Computed values

Formula	Space group	Theory	Result
alpha-VTeO4	P21/c	r2SCAN+U+rVV10	shear modulus 33 GPa; Young's modulus 80 GPa
Mg3MnNi2	Fd-3m, No. 227	r2SCAN+DMFT at 600 K with a fixed double counting	resistivity's change with a tenth of the assumed scattering rate 7 %; paramagnet's power factor at 600 K by DMFT 0.4 μW/(cm K²); paramagnet's electronic thermal conductivity at 600 K by DMFT 12.9 W/(m K)